* a-InGaZnO4, O vacancy (charge +1; the missing O was bonded to 3 In and 1 Ga; nearest metals In at 2.0 Å, In at 2.1 Å, In at 2.4 Å, Ga at 2.4 Å and Ga at 2.9 Å): LAK on r2SCAN geometries (remark: not checked against measurements; a learned potential made the glass; this form is never the stable one in HSE06) rms width of the whole ESR spectrum from In, Ga and H hyperfine coupling 470.8 mT, second-moment width √M2 of the full In, Ga and H ESR hyperfine envelope omitting the nucleus with the largest share of M2 33.1 mT, normalized participation ratio of the spin density (~170-atom cell) 0.039